reaction MoCp(CO)2(NO)* → MoCp(CO)(NO)* + CO* on Mo(321) precovered with 10.8 H per nm², A = 1.67 nm²
functional: rev-vdW-DF2
remark: this method missed its lab check on clean surfaces' barriers
energy of the transition state relative to the gas-phase reactant: -4.35 eV
energy of the transition state less that on the clean surface, both relative to the gas: 1.47 eV

the reaction Ru(CH2CHCH2)2(cod)* → Ru(cyclo[CCH2CH2CHCHCH2CH2CH])(CH2CHCH2)2* + H* on Ru(0001) precovered with 10.1 H per nm², 1.59 nm² cell, cod: 1,5-cyclooctadiene
functional: RPBE//rev-vdW-DF2
remark: the search may have missed a lower arrangement of the layer; any barrier to entering the layer is left out
energy of the transition state relative to the gas-phase reactant: 2.46 eV

the reaction Rh(EtCp)(chd)* → Rh(cyclo[C(CHCH3)CHCHCHCH])(chd)* + H* on Rh(111) precovered with 7.6 CO per nm², 1.57 nm² cell, chd: 1,3-cyclohexadiene
functional: r2SCAN+rVV10//rev-vdW-DF2
remark: the same calculation in rev-vdW-DF2 missed its lab check on clean surfaces' barriers; any barrier to entering the layer is left out; the slab's lower magnetic state isn't used
energy of the transition state relative to the gas-phase reactant: -2.27 eV